the third intermediate in the aqueous oxidation of the Cd-S bond of Cd(OH)(H2O)2-SH (a cluster model of CdS) by Br2 (3 further explicit waters, etchant at 1 mol/L, multistep oxidation; at this point: with the bond whole and a new group other than water on the metal after the oxidant has split) was studied in B3LYP-D4/C-PCM, where its Cd-S distance (bond to the leaving group) equals 2.546 Å, its Cd-Br distance (new bond) equals 2.600 Å and its angle between the new bond and the bond to the leaving group equals 130 degrees.